First-principles data

Se1 Zn1, germanium dopant on a zinc site, spin-polarized, total moment 1 μB at charge state +1 and 0 μB at charge state 0
functional: HSE06
total mass-weighted distortion ΔQ (+1/0): 2.92 amu^½ Å
maximum ionic displacement between the +1 and 0 charge states: 0.14 Å

Ir(111) surface with a 1/4 ML (2×2) oxygen overlayer in fcc hollow sites, surface Ir atom (bonded to O and 9 Ir, and to Cl of the adsorbate; 1.2 Å below the adsorbate-free surface's top heavy atom) beside reacted SOCl2 (split into ClOS (on Ir and O) and Cl (on Ir)), θ = 0.98 nm⁻²
functional: r2SCAN+rVV10
remark: other products may be lower
iridium–oxygen bond length: 2.05 Å
smallest bond length d(Ir–Ir): 2.64 Å
largest bond length d(Ir–Ir): 2.84 Å
Ir–Cl bond length to the adsorbate: 2.61 Å

reaction MoCp2Cl2* + H* → MoCp2Cl* + HCl* on Mo(110) precovered with 11.4 H per nm², 1.75 nm² surface supercell
functional: harmonic transition-state theory on optB88-vdW//rev-vdW-DF2
remark: the same calculation in rev-vdW-DF2 missed its lab check on clean surfaces' barriers; an adsorbed state may be short-lived; a lower path, on which other bonds change too, may exist; only an estimate, as no saddle converged; may be too fast, as any rise to the separated fragments isn't counted
log10 of the forward rate constant in s⁻¹ at 200 °C, per site at unit coverages: -20.4
log10 of the forward rate constant in s⁻¹ at 300 °C, per site at unit coverages: -14.5
log10 of the forward rate constant in s⁻¹ at 400 °C, per site at unit coverages: -10.4

Pd/InAs(110) (single adatom, bare surface)
functional: PBEsol
remark: the same calculation in r2SCAN+rVV10 missed its lab check on barriers; the adatom is metastable, as it's lower once it enters or rearranges the surface; it may sink or react before it hops; it lies within the top layers, so is no ordinary adatom
lowest hopping diffusion barrier: 0.277 eV
second-lowest directional hopping barrier for surface diffusion: 1.237 eV

amorphous InGaZnO4 with 6.9 OH/nm², band of the Si-O stretch of O bonded to Ga and Si (one mode per cell) at the reacting site after the step O-H* + Si(OEt)4 → O-Si(OEt)3* + EtOH, 1.2 nm² supercell
functional: rev-vdW-DF2
remark: one small patch, and a learned potential made the glass; the product may have lower forms
mean length of the bonds involved in the stretch: 1.616 Å

β-Ga2O3 (space group C2/m, no. 12), potassium dopant on a gallium site, octahedral Ga site, -2 charge state
functional: PBEsol (partly with r2SCAN force constants) + T-matrix
remark: not checked against measurements; the defect's scattering is probably a little low; a charged defect's resonance can depend on the cell's size
lowest resonance frequency of phonon scattering from scattering phase shifts, sharp and broad resonances alike: 2.6 THz

aqueous Si-N scission with H3PO4 as the etching species (SiF3-N(CH3)SiH3 cluster for SiCN), associative pathway, 3 additional explicit waters, etchant concentration 1 mol/L
functional: ωB97M-V/SMD//B3LYP-D4
remark: this method missed its lab check
ΔG(separated reactants → adduct IM3) at 25 °C: -36.8 kJ/mol
ΔG of the product complex vs. separated reactants (25 °C): -60.5 kJ/mol

Si, fluorine–platinum defect pair (F_i–Pt_Si), most favourable atomic arrangement for each defect charge
functional: HSE06
defect level E(0/-1) − E_v, hydrostatic strain with ΔV/V₀ = +1.5%: 0.783 eV
charge transition level ε(0/-1) relative to the VBM at +2% biaxial strain in the (001) plane, most favorable defect orientation: 0.599 eV
(0/-1) charge transition level above the VBM at +1% strain under uniaxial stress along [110], most favorable defect orientation: 0.716 eV

O3 Pb1 Zr1 (space group Pbam, no. 55), tungsten dopant on a lead site, 4h site, 8 O neighbours, average bond length 2.73 Å, reservoirs at the elemental standard states
functional: rev-vdW-DF2 with HSE06 band edges
remark: not checked against measurements
defect formation energy at mid-gap: 0.00 eV
thermodynamically stable charge state at E_F = E_VBM + E_g/2: 4 e

a single Au adatom on bare wurtzite ZnO(10-10)
functional: HSE06//r2SCAN+rVV10
remark: the same calculation in r2SCAN+rVV10 missed its lab check on barriers
lowest hopping diffusion barrier: 0.377 eV
second-lowest directional hopping barrier for surface diffusion: 0.467 eV

non-crystalline In–Ga–Zn oxide with [In]:[Ga]:[Zn] = 2:3:1, O atom (bonded to 1 In, 2 Ga and 1 Zn; 3.69 Å from the defect) at an O vacancy holding two H (charge +2; as one H on metal and a hydroxyl; the missing O was bonded to 2 In and 1 Ga; nearest metals Ga at 1.8 Å, In at 2.1 Å, In at 2.5 Å, Ga at 2.9 Å and Zn at 3.1 Å)
functional: r2SCAN
remark: not checked against measurements; a learned potential made the glass; without the cell's charged background, about 0.2 eV higher per unit of positive charge; with the core hole its sign may differ
O 1s binding energy shift without final-state effects, relative to the O average in the defect-free film: 0.03 eV
initial-state O 1s core-level binding energy shift relative to the same atom in the defect-free structure: 0.06 eV

SiO2 on Si3N4, N atom (bonded to 2 Si at 1.61 to 1.64 Å with an angle of 117°; 0.0 Å from the defect's centre; 4.4 Å into the amorphous Si3N4 from the interface) at an N dangling bond (backed by two Si) (charge -1; 4.4 Å into the amorphous Si3N4 from the interface) in a stack
functional: PBEsol ΔSCF on HSE06 geometries
remark: atoms' shifts narrowly missed their lab check; one small model of the interface
N 1s binding energy shift relative to the average inside the defect-free amorphous Si3N4: -2.43 eV
N 1s ΔBE (initial-state part, ref. mean BE inside a-Si3N4 without the defect): -2.35 eV
N 1s CLS, screening part (ref. mean line inside defect-free a-Si3N4): -0.08 eV

Cl absorbed interstitially beneath the Si-terminated (021) surface of C49 TiSi2, axes a < c < b, 1.2 Cl atoms/nm², most stable site up to 2.37 Å deep
functional: RPBE on rescaled rev-vdW-DF2 geometries
remark: the same calculation in rev-vdW-DF2 missed its lab check on pure metals; the real surface would probably be partly covered by its own adatoms; metastable, as a structure with a displaced host atom lies over 1 eV lower
Cl absorption energy relative to gas-phase HCl − ½ H2 (negative = exothermic): 5.69 eV
energy relative to the adsorbed state Cl*: 6.66 eV

Al2O3 on the As-terminated (001) face of In0.5Ga0.5As, As dangling bond (backed by one Al, one Ga and one In) with O in place of the As (charge 0; 0.7 Å into the In0.5Ga0.5As from the interface; nearest its centre are O at 0.0 Å, Al at 1.7 Å and Ga at 1.8 Å) in a stack
functional: PBEsol on HSE06 geometries
remark: atoms' shifts narrowly missed their lab check; one small model of the interface; the alloy is an ordered stand-in
defect-induced Al 2p BE shift in the initial-state approximation (one atom, 4.0 Å from the defect center): -0.11 eV
defect-induced O 1s BE shift in the initial-state approximation (one atom, 4.1 Å from the defect center): -0.13 eV
defect-induced Al 2p BE shift in the initial-state approximation (one atom, 4.2 Å from the defect center): -0.03 eV

perovskite BaZrO3 with 1 Y substituting for Zr and 1 H interstitial per 8 formula units, most favorable arrangement found, cell and ions relaxed, space group P1, referred to pseudo-cubic axes a ≤ b ≤ c
functional: PBEsol
remark: not checked against measurements; includes local shifts around the defects
average polar displacement of Zr along a: 0.015 Å
average polar displacement of Zr along b: 0.011 Å
mean polar displacement Δ_Zr along c: 0.000 Å

zinc-blende GaAs (space group F-43m), C on As's site next to a vacancy of As, net spin 0 μB at charge +2 and 1 μB at charge +1
functional: r2SCAN
remark: one charge is never the lowest (negative U); such values missed their lab check
relaxation energy in charge state +2, from the equilibrium geometry of charge state +1: 0.47 eV
Huang–Rhys factor for lattice relaxation after the charge-state change +1 → +2, evaluated in charge state +2: 38
effective vibrational energy ħΩ of the charge +2 state along the +2/+1 configuration coordinate: 12 meV
relaxation energy in charge state +1, from the equilibrium geometry of charge state +2: 0.33 eV
Huang–Rhys factor for lattice relaxation after the charge-state change +2 → +1, evaluated in charge state +1: 29
effective vibrational energy ħΩ of the charge +1 state along the +2/+1 configuration coordinate: 11 meV